Simulation summary

step in which adsorbed Rh(CH₃)Cl₂ and adsorbed H react to give adsorbed RhCl₂ and adsorbed CH₄ on Al/Rh-terminated RhAl(110) by r2SCAN+rVV10//rev-vdW-DF2 (remark: this method puts whole depositions too far uphill) -> reaction energy (each species adsorbed separately) -0.40 eV
amorphous indium gallium zinc oxide with an atomic ratio of In:Ga:Zn = 1:3:2, O atom (neighbours Ga at 1.86 Å (which has 4 O), Ga at 1.88 Å (4 O), Ga at 1.89 Å (4 O)), pristine structure from quench run 4, 1 eV line broadening, absolute energy scale set by the measured peak of ZnO by r2SCAN with a full core hole (remark: not checked against measurements; a learned potential made the glass) -> peak cross-section of the O K-edge absorption (1st of 2 peaks) 1.11 Mb, peak cross-section of the O K-edge absorption (2nd of 2 peaks) 1.36 Mb
wurtzite-structure AlN containing 8.33 at.% magnesium and 8.33 at.% hafnium relative to total cations, stress-free, Al₄₀Mg₄Hf₄N₄₈ SQS supercell, one configuration by HSE (remark: not checked against measurements) -> lattice constant a 3.174 Å, lattice constant c 4.994 Å
hydroxylated m-HfO₂(001) surface at a bridging OH coverage of 7.6 nm⁻², band of the bend of OH bonded to two Hf (the 3rd highest in wavenumber of 3 such; 2 modes per cell) at the reacting site before the step O-H* + SiMe3(NMe2) → O-SiMe3* + HNMe2, supercell cross-section 1.1 nm² by r2SCAN+rVV10 (remark: such values missed their lab check in r2SCAN+rVV10; less sure, as it couples to atoms that were held) -> harmonic wavenumber of the band's lowest mode 625 cm-1, harmonic wavenumber of the band's highest mode 636 cm-1
bare Au(111), ordered monolayer of the thiol C11H25NS (R-SH → RS* + ½ H2, R = 11-aminoundecyl), 3.92 molecules per nm², 2 per cell by r2SCAN+rVV10 on rev-vdW-DF2 geometries (remark: this kind of calculation missed its lab check; without the metal adatoms that real thiolates bind; such changes were mostly too negative; without the herringbone reconstruction) -> change in work function on coating -1.06 eV
intermediate of the gas-phase ligand exchange Pt(acac)2 + SiH2Cl2 → Pt(acac)Cl + SiH2ClOC(CH3)(CHC(CH3)(O)), singlet, with both the old and the new bonds; acac: acetylacetonate by r2SCAN-D4//ωB97X-D3(BJ) (remark: not checked against measurements) -> enthalpy at 298 K relative to the separated reactants 47.2 kJ/mol
CO2 adsorbed on α-cristobalite SiO2(101) with 2.4 OSiMe3 and 2.4 OH per nm², coverage 0.61 per nm², reacted: C2H3O2 (with CH3 from the surface, on Si) by r2SCAN+rVV10 (remark: not checked against measurements; one of several forms of this termination; other products may be lower) -> reactive adsorption energy from the gas (negative if exothermic) -1.12 eV
gas-phase dissociation GaH3(SMe2)⁺ (in loosely held pieces) → GaH2(SMe2) + H⁺ by ωB97M-V//ωB97X-D3(BJ) (remark: not checked against measurements; DFT may falsely share the charge between the ion's pieces) -> dissociation energy at 0 K 8.29 eV
AlI adsorbate on the Al/Ir-terminated IrAl(110) facet by r2SCAN+rVV10//rev-vdW-DF2 (remark: the same calculation in rev-vdW-DF2 missed its lab check) -> adsorption energy (negative if bound) -3.99 eV, formation energy (against Al(s), HI(g) and H2(g)) -3.14 eV
a-In-Zn-O (cation ratio In:Zn = 1:2), In atom (bonded to 4 O and 1 H; to 5 O without the defect; 1.92 Å from the defect) at an O vacancy holding one H (charge +1; as H on metal; the missing O was bonded to 1 In and 2 Zn; nearest metals Zn at 1.9 Å, In at 2.0 Å, Zn at 2.0 Å, In at 3.2 Å and Zn at 3.3 Å) by r²SCAN (remark: not checked against measurements; a learned potential made the glass; without the cell's charged background, about 0.2 eV higher per unit of positive charge; with the core hole its sign may differ) -> initial-state In 1s binding-energy shift (relative to its element's mean in the defect-free film) 0.76 eV, initial-state In 1s binding-energy shift (relative to the same atom without the defect) 0.53 eV
amorphous InGaZnO4, Zn atom (bonded to 3 O; to 4 O without the defect; 1.85 Å from the defect) at an O vacancy (charge 0; the missing O was bonded to 1 In and 2 Zn; nearest metals Zn at 1.9 Å, In at 1.9 Å, Zn at 2.3 Å, Ga at 2.8 Å and Ga at 3.0 Å) by r²SCAN (remark: not checked against measurements; a learned potential made the glass; with the core hole its sign may differ) -> initial-state Zn 1s binding-energy shift (relative to its element's mean in the defect-free film) 0.58 eV, initial-state Zn 1s binding-energy shift (relative to the same atom without the defect) 0.99 eV
gaseous SbH2(OMe), name: dihydrido(methoxo)antimony by ωB97M-V//ωB97X-D3(BJ) -> Sb 5p share of the orbital emptied by vertical ionization 60 %, Sb 5s share of the orbital emptied by vertical ionization 17 %, H 1s share of the orbital emptied by vertical ionization 16 %, root-mean-square radius of the orbital emptied by vertical ionization 1.7 Å
hydrogenated amorphous silicon carbonitride (SiCN:H) with 39% H (modelled as Si36N22C28H54), reaction Si-C + HCl → Si-Cl + H-C of one molecule with one Si-C bond, at one 1.92 Å bond picked for a low transition state, with the attacked Si bonded to 2 N and 2 C, and the leaving C to 1 H and 3 Si at angles of 93°, 102° and 146° to the bond, at the transition state by r2SCAN+rVV10 (remark: the glass is a bond-switching model; the highest of 2 saddles) -> Bader charge of the attacked Si 2.78 e, Bader charge of the leaving C -1.68 e, Bader charge of the molecule's Cl -0.74 e, Bader charge of the transferred H 0.18 e
Na–Br pair (neutral atoms, isolated), interaction energy as a fraction of the bare internuclear repulsion, lowest state identified by scalar-relativistic r2SCAN (remark: not checked against measurements) -> screening function (1.1 Å apart) 0.00867, screening function (1.2 Å apart) 0.00651, screening function (1.3 Å apart) 0.00486, screening function (1.4 Å apart) 0.00352, screening function (1.5 Å apart) 0.00238, screening function (1.6 Å apart) 0.00143
gas-phase dissociation CuCl(PMe3)⁻ → Cu(PMe3) + Cl⁻ by ωB97M-V//ωB97X-D3(BJ) (remark: not checked against measurements; the ion is at best metastable; a dipole-bound anion wouldn't show in this basis) -> dissociation energy at 0 K 1.04 eV
breaking of the Si-O bond in a cluster model of SiO₂, Si(OH)₃-OSiH₃, by HF with H₃O⁺ participation in the aqueous phase, associative alternative to the most favorable pathway found, 1 M etchant as a preformed complex, 3 added explicit waters by r2SCAN-D4/SMD//B3LYP-D4 (remark: this method missed its lab check) -> Gibbs energy barrier at 25 °C (largest rise from the reactants or any minimum reached first) 58.7 kJ/mol